Within r2SCAN+rVV10, the reaction MoOF4 → MoF4* + O* at a full inhibitor layer of butanethiol (bound by BuSH → C4H9S* + ½ H2; 6.1 per nm²), less one molecule per cell, on bare W(110) (1.48 nm² cell) (remark: the reference layer relaxed to a lower form) is found to have a transition-state Mo–O distance (reacting atoms) of 2.65 Å, a transition-state Mo–W distance (reacting atoms) of 3.10 Å and a transition-state O–W distance (reacting atoms) of 2.02 Å.

Within r2SCAN+rVV10, the reaction [CH3O]* + Mo(cht)(CO)3 → [CH3O]Mo(cht)(CO)2* + CO (Mo(cht)(CO)3 = tricarbonyl(cycloheptatriene)molybdenum) at a full inhibitor layer of trimethoxy(propyl)silane (bound by Si(nPr)(OMe)3 → SiC5H13O2* + CH3O*; 1.7 per nm²) on pristine TiN(100) (slab cell with a surface area of 1.78 nm²) (remark: a spectator ligand has slipped on or left its metal; an unconfirmed saddle) is found to have a transition-state Mo–O distance (reacting atoms) of 2.17 Å and a transition-state Mo–C distance (reacting atoms) of 3.49 Å.